DFT results

shorted metal-ferroelectric-metal structure of Pca2_1 Hf0.5Zr0.5O2(001) with W(110) as top and bottom electrodes, 8 cation planes thick, ordered alloy, bcc W strained to fit the film, abrupt single-domain model, polarization counted from cubic fluorite, with 1/2 O removed and 1/2 F added for each outermost cation at its top interface, polarized toward the top interface, at the interface that the polarization points toward by r2SCAN+rVV10 (remark: not checked against measurements) -> furthest extent of the film's oxygen beyond its last cation layer towards the electrode 0.44 Å
shorted metal-ferroelectric-metal structure of Pca2_1 Hf0.5Zr0.5O2(001) with Mo(110) as top and bottom electrodes, 8 cation planes thick, ordered alloy, bcc Mo strained to fit the film, abrupt single-domain model, polarization counted from cubic fluorite, with 1/2 O added and 1/2 H added for each outermost cation at its top interface, polarized toward the top interface, at the interface that the polarization points toward by r2SCAN+rVV10 (remark: not checked against measurements) -> furthest extent of the film's oxygen beyond its last cation layer towards the electrode 1.30 Å